compound & space group & theory & remark & mixing energy relative to MnAu₈Cu₂ and MnAg₈Cu₂ in the C2/m structure [meV/atom] \\
\hline
MnAg₄Au₄Cu₂ & #8 & HISS & doubtful: it includes the strain energy of another functional's geometry & -35.64 \\